DFT results

Hf4AgPd3Cu4 [I4mm]; GGA-PBEsol; volume: 16 Å³ per atom
tetragonal Nb2Ta5Ti [I4/mmm, No. 139], neutral tantalum-on-niobium antisite, 32-atom simulation cell, with respect to the elemental phases; r²SCAN; defect formation energy: 0.0 eV
orthorhombic AlGa2AsP2 [C222_1, No. 20]; HSE06; calculated band gap: 2.1 eV
tetragonal AlHf2Ge4 [P-4m2, No. 115]; r²SCAN; density of states within about 0.4 eV of the Fermi level: 0.261 states/eV per atom
BaSrGeSe4 [P21/m], In substituting for Ge, 1 in 4; HSE06 (remark: doubtful: it includes the strain energy of another functional's geometry); substitution energy: 0.7 eV
trigonal Zn2Au2YMg [P-3m1, No. 164], (11-20) surface plane, thickness t = 6.7 Å; HSE06; work function: 4.1 eV
orthorhombic PbO [P2_12_12_1, No. 19], (001) surface plane, thickness t = 13.0 Å; MACE-MPA-0 (machine-learned potential); surface energy: 0.2 J/m²
hexagonal Zr3O [P6_322, No. 182], hydrogen replacing oxygen, 1 in every 6 substituted; AM05; density of states within about 0.4 eV of the Fermi level: 0.757 states/eV per atom